Calculated properties

crystal  functional  remark  result
amorphous Ge28Si23Se49  r²SCAN+rVV10  a learned potential made the glass  constant-volume specific heat (harmonic approximation, 100 K) 0.228 J/g·K; constant-volume specific heat (harmonic approximation, 150 K) 0.283 J/g·K; constant-volume specific heat (harmonic approximation, 200 K) 0.315 J/g·K; constant-volume specific heat (harmonic approximation, 250 K) 0.334 J/g·K; constant-volume specific heat (harmonic approximation, 300 K) 0.347 J/g·K; constant-volume specific heat (harmonic approximation, 400 K) 0.360 J/g·K
glassy La-Al-Zr-O-N (cation ratio La:Al:Zr = 51:34:15, N/(N+O) = 0.16)  r²SCAN+rVV10  a learned potential made the glass  constant-volume specific heat (harmonic approximation, 500 K) 0.472 J/g·K; constant-volume specific heat (harmonic approximation, 600 K) 0.487 J/g·K
melt-quenched amorphous Mo–Ni–Nb (72 at.% Mo, 16 at.% Ni and 12 at.% Nb)  DFT-r2SCAN  a learned potential made the glass; some cells are partly ordered  constant-volume specific heat (harmonic approximation, 100 K) 0.176 J/g·K; constant-volume specific heat (harmonic approximation, 150 K) 0.223 J/g·K; constant-volume specific heat (harmonic approximation, 200 K) 0.244 J/g·K; constant-volume specific heat (harmonic approximation, 250 K) 0.256 J/g·K; constant-volume specific heat (harmonic approximation, 300 K) 0.262 J/g·K; constant-volume specific heat (harmonic approximation, 400 K) 0.269 J/g·K
amorphous Hf56La44 oxynitride with 24% N  r²SCAN+rVV10  a learned potential made the glass  constant-volume specific heat (harmonic approximation, 100 K) 0.133 J/g·K; constant-volume specific heat (harmonic approximation, 150 K) 0.188 J/g·K; constant-volume specific heat (harmonic approximation, 200 K) 0.229 J/g·K; constant-volume specific heat (harmonic approximation, 250 K) 0.258 J/g·K; constant-volume specific heat (harmonic approximation, 300 K) 0.278 J/g·K; constant-volume specific heat (harmonic approximation, 400 K) 0.304 J/g·K
glassy Ge–Te–Se (36 at.% Ge, 32 at.% Te and 32 at.% Se)  r²SCAN+rVV10  a learned potential made the glass  constant-volume specific heat (harmonic approximation, 500 K) 0.266 J/g·K; constant-volume specific heat (harmonic approximation, 600 K) 0.267 J/g·K
amorphous Al62Si38 oxynitride with 50% N  r²SCAN+rVV10  a learned potential made the glass  constant-volume specific heat (harmonic approximation, 100 K) 0.197 J/g·K; constant-volume specific heat (harmonic approximation, 150 K) 0.362 J/g·K; constant-volume specific heat (harmonic approximation, 200 K) 0.512 J/g·K; constant-volume specific heat (harmonic approximation, 250 K) 0.640 J/g·K; constant-volume specific heat (harmonic approximation, 300 K) 0.744 J/g·K; constant-volume specific heat (harmonic approximation, 400 K) 0.894 J/g·K
glassy Ge–Te–Se (26 at.% Ge, 50 at.% Te and 24 at.% Se)  r²SCAN+rVV10  a learned potential made the glass  constant-volume specific heat (harmonic approximation, 100 K) 0.185 J/g·K; constant-volume specific heat (harmonic approximation, 150 K) 0.213 J/g·K; constant-volume specific heat (harmonic approximation, 200 K) 0.225 J/g·K; constant-volume specific heat (harmonic approximation, 250 K) 0.232 J/g·K; constant-volume specific heat (harmonic approximation, 300 K) 0.236 J/g·K; constant-volume specific heat (harmonic approximation, 400 K) 0.240 J/g·K
glassy Si-Ca-O-N (cation ratio Si:Ca = 69:31, N/(N+O) = 0.45)  r²SCAN+rVV10  a learned potential made the glass  constant-volume specific heat (harmonic approximation, 100 K) 0.245 J/g·K; constant-volume specific heat (harmonic approximation, 150 K) 0.395 J/g·K; constant-volume specific heat (harmonic approximation, 200 K) 0.520 J/g·K; constant-volume specific heat (harmonic approximation, 250 K) 0.624 J/g·K; constant-volume specific heat (harmonic approximation, 300 K) 0.709 J/g·K; constant-volume specific heat (harmonic approximation, 400 K) 0.833 J/g·K
glassy As–Sb–P–S (50 at.% As, 9 at.% Sb, 9 at.% P and 32 at.% S)  r²SCAN+rVV10  a learned potential made the glass  constant-volume specific heat (harmonic approximation, 500 K) 0.393 J/g·K; constant-volume specific heat (harmonic approximation, 600 K) 0.396 J/g·K
amorphous In55Zn35Al10 oxide  r²SCAN+rVV10  a learned potential made the glass  constant-volume specific heat (harmonic approximation, 100 K) 0.189 J/g·K; constant-volume specific heat (harmonic approximation, 150 K) 0.272 J/g·K; constant-volume specific heat (harmonic approximation, 200 K) 0.336 J/g·K; constant-volume specific heat (harmonic approximation, 250 K) 0.382 J/g·K; constant-volume specific heat (harmonic approximation, 300 K) 0.415 J/g·K; constant-volume specific heat (harmonic approximation, 400 K) 0.456 J/g·K
melt-quenched amorphous Mo–Al (72 at.% Mo and 28 at.% Al)  DFT-r2SCAN  a learned potential made the glass; some cells are partly ordered  constant-volume specific heat (harmonic approximation, 500 K) 0.315 J/g·K; constant-volume specific heat (harmonic approximation, 600 K) 0.318 J/g·K
amorphous Zr63Si23Ba14 oxide  r²SCAN+rVV10  a learned potential made the glass  constant-volume specific heat (harmonic approximation, 500 K) 0.551 J/g·K; constant-volume specific heat (harmonic approximation, 600 K) 0.572 J/g·K
amorphous Al40Hf31Nb29 oxide  r²SCAN+rVV10  a learned potential made the glass  constant-volume specific heat (harmonic approximation, 100 K) 0.155 J/g·K; constant-volume specific heat (harmonic approximation, 150 K) 0.244 J/g·K; constant-volume specific heat (harmonic approximation, 200 K) 0.318 J/g·K; constant-volume specific heat (harmonic approximation, 250 K) 0.375 J/g·K; constant-volume specific heat (harmonic approximation, 300 K) 0.419 J/g·K; constant-volume specific heat (harmonic approximation, 400 K) 0.478 J/g·K
amorphous Ta52Ti21Nb7Te20 oxide  r²SCAN+rVV10  a learned potential made the glass  constant-volume specific heat (harmonic approximation, 500 K) 0.419 J/g·K; constant-volume specific heat (harmonic approximation, 600 K) 0.434 J/g·K
glassy titanium niobium oxide (Nb/(Ti+Nb) = 0.08)  r²SCAN+rVV10  a learned potential made the glass  constant-volume specific heat (harmonic approximation, 500 K) 0.791 J/g·K; constant-volume specific heat (harmonic approximation, 600 K) 0.821 J/g·K
glassy Ge–Te–S (40 at.% Ge, 43 at.% Te and 17 at.% S)  r²SCAN+rVV10  a learned potential made the glass  constant-volume specific heat (harmonic approximation, 500 K) 0.274 J/g·K; constant-volume specific heat (harmonic approximation, 600 K) 0.275 J/g·K